Computed values

gamma-germanium nitride, -1.5% uniaxial deformation along [001]; HSE06@PBE; theoretical lowest direct band-gap energy E_dir: 3.200 eV